Compound & System & Functional & Remark & Core-level Al 2p3/2 binding energy (from the vacuum level of the adsorbate-free surface, calibrated to one measured line) [eV] \\
\hline
hydroxylated α-Al2O3(0001), with 15.3 bridging OH per nm² & surface Al atom (bonded to 5 O; 1.4 Å below the adsorbate-free surface's top heavy atom) beside intact adsorbed NbCl5, coverage 0.73 per nm² & HSE06 ΔSCF on r2SCAN+rVV10 geometries & its lab check passed, but had no case like this; its calibration, in a metal, may not carry over; a bond of the surface opens & 77.89 \\